First-principles data

crystal & space group & method & remark & result \\
\hline
orthorhombic Mg$_{5}$Hf & Cmmm, orthorhombic & PET-MAD-S 1.6 (machine-learned potential) & without LO-TO splitting & maximum zone-center phonon frequency (no LO-TO splitting) 261 1/cm \\
cubic ZrAg$_{3}$NaTe$_{4}$ & P-43m, cubic & r2SCAN & - & m$_{e}$* 1.16 m_e \\